formula, symmetry, case, functional, ionization potential [eV]
monoclinic MgH2F4(100) surface, "P21/c, no. 14", -, r2SCAN+rVV10, 10.38
KY2CuS4, Cmcm, (130) surface, r2SCAN+rVV10, 4.48
orthorhombic RbTl3O2F4(010) surface, "Pmc21, no. 26", -, r2SCAN+rVV10, 6.67
β-strontium carbodiimide(01-12) surface, -, -, r2SCAN+rVV10, 4.44
monoclinic YGeCl5(10-2) surface, "P21/m, no. 11", -, r2SCAN+D4, 7.15
trigonal K2BaPo2(0001) surface, "P-3m1, no. 164", -, r2SCAN+rVV10, 2.94
Ba3BiN, P63/mmc, (10-10) surface, r2SCAN+rVV10, 3.31
trigonal ordered K0.5Na1.5ThP2(0001) surface, "P-3m1, no. 164", -, r2SCAN+rVV10, 1.84
rhombohedral LuSI(0001) surface, "R-3m, no. 166", -, r2SCAN+rVV10, 6.46
hexagonal LiBaPO4 (lithium barium orthophosphate), "P63, no. 173", (10-10) facet, r2SCAN meta-GGA, 5.09
orthorhombic RbSiN2H(010) surface, "Pca21, no. 29", -, r2SCAN+rVV10, 1.21
cubic FrPaO3(100) surface, "Pm-3m, no. 221", -, r2SCAN+rVV10, 4.28